Calculated properties

* W3SeS5, two-dimensional crystal: optB88-vdW (remark: doubtful: the cell and its end members may not have kept one structure) ΔE_mix vs. isostructural 2D WS2 and 2D WSe2 0.050 meV per atom